Hg4 Mg1 S5 in I-4m2 by a search for surface states (r2SCAN+rVV10) (remark: may differ on a face or cut of like energy; a narrow gap among heavy atoms, without spin-orbit coupling) → theoretical intrusion of empty surface bands into the bulk gap 0.00 eV, theoretical extension of filled surface states into the gap from the valence band edge 0.00 eV, theoretical combined extension of occupied and unoccupied surface states into the gap 0.00 eV
chalcopyrite GaAlAs<sub>2</sub> by a search for surface states (r2SCAN) (remark: may differ on a face or cut of like energy) → theoretical intrusion of empty surface bands into the bulk gap 0.48 eV, theoretical extension of filled surface states into the gap from the valence band edge 0.00 eV, theoretical combined extension of occupied and unoccupied surface states into the gap 0.48 eV
Ag2Ga2Te3Se in C2 by a search for surface states (r2SCAN+rVV10) (remark: may differ on a face or cut of like energy) → theoretical intrusion of empty surface bands into the bulk gap 0.00 eV, theoretical extension of filled surface states into the gap from the valence band edge 0.00 eV, theoretical combined extension of occupied and unoccupied surface states into the gap 0.00 eV
SrMgSbCl in P4/nmm by a search for surface states (r2SCAN+rVV10) (remark: may differ on a face or cut of like energy) → theoretical intrusion of empty surface bands into the bulk gap 0.00 eV, theoretical extension of filled surface states into the gap from the valence band edge 0.14 eV, theoretical combined extension of occupied and unoccupied surface states into the gap 0.14 eV
Cd2BeTe3 in Cc by a search for surface states (r2SCAN+rVV10) (remark: may differ on a face or cut of like energy) → theoretical intrusion of empty surface bands into the bulk gap 0.00 eV, theoretical extension of filled surface states into the gap from the valence band edge 0.00 eV, theoretical combined extension of occupied and unoccupied surface states into the gap 0.00 eV
Ag2 Al6 As1 P3 S4 in P2/m by a search for surface states (r2SCAN) (remark: may differ on a face or cut of like energy) → theoretical intrusion of empty surface bands into the bulk gap 0.00 eV, theoretical extension of filled surface states into the gap from the valence band edge 0.00 eV, theoretical combined extension of occupied and unoccupied surface states into the gap 0.00 eV
Cu4 Te4 Zr1 in I-42m by a search for surface states (r2SCAN+rVV10) → theoretical intrusion of empty surface bands into the bulk gap 0.06 eV, theoretical extension of filled surface states into the gap from the valence band edge 0.00 eV, theoretical combined extension of occupied and unoccupied surface states into the gap 0.06 eV
Ca1 Ga4 O7 in C2/c by a search for surface states (r2SCAN) (remark: may differ on a face or cut of like energy) → theoretical intrusion of empty surface bands into the bulk gap 0.00 eV, theoretical extension of filled surface states into the gap from the valence band edge 0.46 eV, theoretical combined extension of occupied and unoccupied surface states into the gap 0.46 eV
Ag1 Cu1 Mg1 Se1 Si1 Te3 in Pc by a search for surface states (r2SCAN+rVV10) → theoretical intrusion of empty surface bands into the bulk gap 0.07 eV, theoretical extension of filled surface states into the gap from the valence band edge 0.00 eV, theoretical combined extension of occupied and unoccupied surface states into the gap 0.07 eV
Al1 Ga7 Sb8 in F-43m by a search for surface states (r2SCAN+rVV10) → theoretical intrusion of empty surface bands into the bulk gap 0.00 eV, theoretical extension of filled surface states into the gap from the valence band edge 0.00 eV, theoretical combined extension of occupied and unoccupied surface states into the gap 0.00 eV
TmAgSe2 in P-421m by a search for surface states (r2SCAN) (remark: may differ on a face or cut of like energy; 4f levels left out) → theoretical intrusion of empty surface bands into the bulk gap 0.00 eV, theoretical extension of filled surface states into the gap from the valence band edge 0.00 eV, theoretical combined extension of occupied and unoccupied surface states into the gap 0.00 eV
CaC2-II in C2/c by a search for surface states (r2SCAN) → theoretical intrusion of empty surface bands into the bulk gap 0.00 eV, theoretical extension of filled surface states into the gap from the valence band edge 0.29 eV, theoretical combined extension of occupied and unoccupied surface states into the gap 0.29 eV
Al2 Ga1 In1 Te6 in P2<sub>1</sub> by a search for surface states (r2SCAN) → theoretical intrusion of empty surface bands into the bulk gap 0.00 eV, theoretical extension of filled surface states into the gap from the valence band edge 0.04 eV, theoretical combined extension of occupied and unoccupied surface states into the gap 0.04 eV
Ge1 H8 O16 Si3 Sr4 in P1 by a search for surface states (r2SCAN) (remark: may differ on a face or cut of like energy) → theoretical intrusion of empty surface bands into the bulk gap 0.05 eV, theoretical extension of filled surface states into the gap from the valence band edge 0.71 eV, theoretical combined extension of occupied and unoccupied surface states into the gap 0.77 eV
C4 Mg1 Sr1 in P4<sub>2</sub>/nnm by a search for surface states (r2SCAN) (remark: may differ on a face or cut of like energy) → theoretical intrusion of empty surface bands into the bulk gap 0.05 eV, theoretical extension of filled surface states into the gap from the valence band edge 0.67 eV, theoretical combined extension of occupied and unoccupied surface states into the gap 0.72 eV
Cl3 Ge1 Tl1 in P2<sub>1</sub>2<sub>1</sub>2<sub>1</sub> by a search for surface states (r2SCAN+rVV10) (remark: may differ on a face or cut of like energy) → theoretical intrusion of empty surface bands into the bulk gap 0.00 eV, theoretical extension of filled surface states into the gap from the valence band edge 0.00 eV, theoretical combined extension of occupied and unoccupied surface states into the gap 0.00 eV